Crystal	Case	Functional	Remark	Core-level Zn 2p3/2 binding-energy shift (relative to the substrate's own line) [eV]	Initial-state part of the Zn 2p3/2 shift (relative to the substrate's own line) [eV]	Final-state (screening) part of the Zn 2p3/2 shift (relative to the substrate's own line) [eV]
fluorinated wurtzite ZnO(10-10), with 11.9 F per nm²	surface Zn atom (bonded to 3 F and O, and to O of the adsorbate; 1.3 Å below the adsorbate-free surface's top heavy atom) beside reacted hexafluoroacetylacetone (enol) (split into C5HF6O2 (on Zn) and H (on O)), coverage 0.75 per nm²	r2SCAN ΔSCF on r2SCAN+rVV10 geometries	its lab check passed, but had no case like this; the surface is metastable, as it has a lower form; other products may be lower	0.42	-0.40	0.82